Simulation summary

With DFT-r2SCAN, we obtain for Na3SbS4 in I-43m a Fröhlich coupling constant α for electrons of 4.02, a binding energy of the electron polaron of 91 meV, an electron polaron mass of 2.3 mₑ, a Frohlich coupling strength for holes of 4.74, a h⁺ polaron binding energy of 109 meV and a h⁺ polaron eff. mass of 5.3 mₑ.

Calculations on lithium aluminum molybdate (LiAlMo2O8) in P-1 with DFT-r2SCAN yield a Fröhlich coupling constant α for electrons of 6.81 and a mean polar LO phonon energy of 75 meV.

Calculations on Rb5Li6B11O22 in C2 with DFT-r2SCAN yield a Fröhlich coupling constant α for electrons of 4.63, a binding energy of the electron polaron of 204 meV, an electron polaron mass of 2.1 mₑ, a Frohlich coupling strength for holes of 24.7 and a mean polar LO phonon energy of 41 meV.

Calculations on Ba3BO7P in P63mc with DFT-r2SCAN yield a Fröhlich coupling constant α for electrons of 4.03, a binding energy of the electron polaron of 175 meV, an electron polaron mass of 1.8 mₑ, a Frohlich coupling strength for holes of 8.28 and a mean polar LO phonon energy of 41 meV.

Calculations on lithium metasilicate (Li2SiO3) in Cmc21 with DFT-r2SCAN yield a Fröhlich coupling constant α for electrons of 2.08, a binding energy of the electron polaron of 196 meV, an electron polaron mass of 0.84 mₑ, a Frohlich coupling strength for holes of 4.62, a h⁺ polaron binding energy of 452 meV and a h⁺ polaron eff. mass of 9.8 mₑ.

Calculations on AlAgSeS in Cc with DFT-r2SCAN yield a Fröhlich coupling constant α for electrons of 0.482, a binding energy of the electron polaron of 18 meV, an electron polaron mass of 0.22 mₑ, a Frohlich coupling strength for holes of 1.04, a h⁺ polaron binding energy of 38 meV and a mean polar LO phonon energy of 36 meV.

With DFT-r2SCAN, we obtain for SmSF in P4/nmm a Fröhlich coupling constant α for electrons of 1.40, a binding energy of the electron polaron of 62 meV, an electron polaron mass of 0.51 mₑ, a Frohlich coupling strength for holes of 1.90, a h⁺ polaron binding energy of 85 meV and a h⁺ polaron eff. mass of 1.0 mₑ.

With DFT-r2SCAN, we obtain for BaGa2As2O7 in R32 a Fröhlich coupling constant α for electrons of 7.03 and a mean polar LO phonon energy of 37 meV.

Calculations on Ho2ZnS4 in Pnma with DFT-r2SCAN yield a Fröhlich coupling constant α for electrons of 1.72, a binding energy of the electron polaron of 63 meV, an electron polaron mass of 0.86 mₑ, a Frohlich coupling strength for holes of 1.74, a h⁺ polaron binding energy of 64 meV and a h⁺ polaron eff. mass of 0.95 mₑ.

With DFT-r2SCAN, we obtain for calcium orthostannate (Ca2SnO4) in Pbam a Fröhlich coupling constant α for electrons of 1.70, a binding energy of the electron polaron of 117 meV, an electron polaron mass of 0.54 mₑ and a mean polar LO phonon energy of 67 meV.

With DFT-r2SCAN, we obtain for ordered In0.5Al0.5P in I-42d a Fröhlich coupling constant α for electrons of 0.316, a binding energy of the electron polaron of 15 meV, an electron polaron mass of 0.38 mₑ, a Frohlich coupling strength for holes of 0.404, a h⁺ polaron binding energy of 19 meV and a mean polar LO phonon energy of 46 meV.

Calculations on NbAu3Te2Se2 in Cmm2 with r2SCAN+rVV10 and r2SCAN yield a Fröhlich coupling constant α for electrons of 0.161, a binding energy of the electron polaron of 2.3 meV, an electron polaron mass of 0.42 mₑ, a Frohlich coupling strength for holes of 0.151, a h⁺ polaron binding energy of 2.1 meV and a h⁺ polaron eff. mass of 0.33 mₑ.

Calculations on TaGaCaO5 in C2/c with DFT-r2SCAN yield a Fröhlich coupling constant α for electrons of 3.01, a binding energy of the electron polaron of 210 meV, an electron polaron mass of 1.7 mₑ, a Frohlich coupling strength for holes of 5.44, a h⁺ polaron binding energy of 392 meV and a mean polar LO phonon energy of 66 meV.

With DFT-r2SCAN, we obtain for Cu3Y3Sb4 in I-43d a Fröhlich coupling constant α for electrons of 0.163, a binding energy of the electron polaron of 2.9 meV, an electron polaron mass of 0.26 mₑ, a Frohlich coupling strength for holes of 0.268, a h⁺ polaron binding energy of 4.8 meV and a h⁺ polaron eff. mass of 0.80 mₑ.

With r2SCAN+rVV10 and r2SCAN, we obtain for ordered CdSe0.5S0.5 in I-42d a Fröhlich coupling constant α for electrons of 0.445, a binding energy of the electron polaron of 14 meV, an electron polaron mass of 0.13 mₑ, a Frohlich coupling strength for holes of 1.10, a h⁺ polaron binding energy of 34 meV and a mean polar LO phonon energy of 31 meV.

With DFT-r2SCAN, we obtain for BGO (bismuth germanate) a Fröhlich coupling constant α for electrons of 4.99, a binding energy of the electron polaron of 288 meV, a Frohlich coupling strength for holes of 4.44, a h⁺ polaron binding energy of 254 meV, a h⁺ polaron eff. mass of 7.1 mₑ and a mean polar LO phonon energy of 54 meV.

With DFT-r2SCAN, we obtain for Al3Sr3N5 in P-1 a Fröhlich coupling constant α for electrons of 1.37, a binding energy of the electron polaron of 74 meV, an electron polaron mass of 0.44 mₑ, a Frohlich coupling strength for holes of 4.00, a h⁺ polaron binding energy of 223 meV and a h⁺ polaron eff. mass of 7.8 mₑ.

With r2SCAN+rVV10 and r2SCAN, we obtain for BaSr2S3 in P-3m1 a Fröhlich coupling constant α for electrons of 1.89, a binding energy of the electron polaron of 67 meV, an electron polaron mass of 0.65 mₑ, a Frohlich coupling strength for holes of 2.56, a h⁺ polaron binding energy of 92 meV and a h⁺ polaron eff. mass of 1.4 mₑ.

Calculations on zinc-blende cadmium sulfide in F-43m with DFT-r2SCAN yield a Fröhlich coupling constant α for electrons of 0.548, a binding energy of the electron polaron of 20 meV, an electron polaron mass of 0.17 mₑ, a Frohlich coupling strength for holes of 1.24, a h⁺ polaron binding energy of 46 meV and a h⁺ polaron eff. mass of 1.2 mₑ.

With DFT-r2SCAN, we obtain for ZnNaKO2 in C2/c a Fröhlich coupling constant α for electrons of 3.09, a binding energy of the electron polaron of 116 meV, an electron polaron mass of 0.71 mₑ, a Frohlich coupling strength for holes of 8.90 and a mean polar LO phonon energy of 36 meV.

With DFT-r2SCAN, we obtain for K2Ga2O7B2 in P321 a Fröhlich coupling constant α for electrons of 3.63, a binding energy of the electron polaron of 164 meV, an electron polaron mass of 1.2 mₑ, a Frohlich coupling strength for holes of 11.3 and a mean polar LO phonon energy of 43 meV.

Calculations on ScY3O6 in Ia-3 with DFT-r2SCAN yield a Fröhlich coupling constant α for electrons of 2.15, a binding energy of the electron polaron of 166 meV, an electron polaron mass of 1.1 mₑ, a Frohlich coupling strength for holes of 6.92 and a mean polar LO phonon energy of 75 meV.

With DFT-r2SCAN, we obtain for ordered ZnSe0.75S0.25 in P-43m a Fröhlich coupling constant α for electrons of 0.418, a binding energy of the electron polaron of 14 meV, an electron polaron mass of 0.15 mₑ, a Frohlich coupling strength for holes of 0.902, a h⁺ polaron binding energy of 31 meV and a h⁺ polaron eff. mass of 0.86 mₑ.

With DFT-r2SCAN, we obtain for GaCa3As3 in Pnma a Fröhlich coupling constant α for electrons of 0.758, a binding energy of the electron polaron of 21 meV, an electron polaron mass of 0.37 mₑ, a Frohlich coupling strength for holes of 0.737, a h⁺ polaron binding energy of 20 meV and a h⁺ polaron eff. mass of 0.36 mₑ.

Calculations on Pt2KSe3 in R-3m with r2SCAN+rVV10 and r2SCAN yield a Fröhlich coupling constant α for electrons of 0.419, a binding energy of the electron polaron of 6.2 meV, an electron polaron mass of 0.36 mₑ, a Frohlich coupling strength for holes of 0.712, a h⁺ polaron binding energy of 10 meV and a h⁺ polaron eff. mass of 1.2 mₑ.

With DFT-r2SCAN, we obtain for Ca2PdO4 in Pbam a Fröhlich coupling constant α for electrons of 1.82, a binding energy of the electron polaron of 111 meV, an electron polaron mass of 1.9 mₑ, a Frohlich coupling strength for holes of 2.07, a h⁺ polaron binding energy of 127 meV and a h⁺ polaron eff. mass of 2.8 mₑ.

Calculations on LaGaOS2 in Pbcm with DFT-r2SCAN yield a Fröhlich coupling constant α for electrons of 2.16, a binding energy of the electron polaron of 80 meV, an electron polaron mass of 1.4 mₑ, a Frohlich coupling strength for holes of 3.47, a h⁺ polaron binding energy of 132 meV and a mean polar LO phonon energy of 36 meV.

With DFT-r2SCAN, we obtain for Sr2GeO4 in Pna21 a Fröhlich coupling constant α for electrons of 2.59, a binding energy of the electron polaron of 130 meV, an electron polaron mass of 0.70 mₑ, a Frohlich coupling strength for holes of 14.4 and a mean polar LO phonon energy of 48 meV.

With DFT-r2SCAN, we obtain for BaSF6 in C2 a Fröhlich coupling constant α for electrons of 11.5, a Frohlich coupling strength for holes of 14.9 and a mean polar LO phonon energy of 37 meV.

Calculations on iridarsenite (IrAs2) in P21/c with DFT-r2SCAN yield a Fröhlich coupling constant α for electrons of 0.336, a binding energy of the electron polaron of 10 meV, an electron polaron mass of 1.3 mₑ and a mean polar LO phonon energy of 30 meV.

Calculations on CdCN3H6Br3 in C2/c with r2SCAN+rVV10 and r2SCAN yield a Fröhlich coupling constant α for electrons of 3.67, a binding energy of the electron polaron of 102 meV, an electron polaron mass of 1.1 mₑ and a mean polar LO phonon energy of 26 meV.

Calculations on calcium gallogermanate (Ca3Ga2Ge4O14) in C2 with DFT-r2SCAN yield a Fröhlich coupling constant α for electrons of 3.06, a binding energy of the electron polaron of 140 meV, an electron polaron mass of 0.74 mₑ and a mean polar LO phonon energy of 44 meV.